compound & system & theory & remark & thermochemical threshold Eth(0 K) [eV] \\
\hline
the gas-phase dissociative ionization e⁻ + SeH(NHtBu) → Se(NHtBu) + H⁺ + 2 e⁻ & - & B2GP-PLYP-D3(BJ)//ωB97X-D3(BJ) & not checked against measurements & 16.20 \\
gas-phase dissociative ionization e⁻ + AsMe2(NEt2) → AsMe2⁺ + NEt2 + 2 e⁻ & - & PBE0-D3(BJ)//ωB97X-D3(BJ) & not checked against measurements & 10.11 \\
gas-phase ion-pair formation e⁻ + VCl3(OtBu) → VCl2(OtBu)⁺ + Cl⁻ + e⁻ & - & r²SCAN-D4//ωB97X-D3(BJ) & not checked against measurements & 7.71 \\
gas-phase dissociative electron attachment e⁻ + Ru(acac)2(cod) → Ru(acac)(cod) + acac⁻ & acac: acetylacetonato, cod: 1,5-cyclooctadiene & r²SCAN-D4//ωB97X-D3(BJ) & not checked against measurements & 0.27 \\